DFT results

Compound & System & Theory & Remark & ¹⁷O QCC (C_Q) [MHz] & η (EFG) \\
\hline
low-density amorphous InGaZnO4 (5.53 g/cm³) & O atom (bonded to 1 In, 1 Ga and 2 Zn; to 1 In, 1 Ga and 1 Zn without the defect; 3.34 Å from the defect) at an O vacancy (charge 0; the missing O was bonded to 2 In and 1 Ga; nearest metals In at 1.5 Å, Ga at 1.7 Å, In at 2.5 Å, Zn at 3.2 Å and In at 3.5 Å) & r²SCAN & such values missed their lab check; a learned potential made the glass; the sign means little, as η is near 1 & 2.69 & 0.92 \\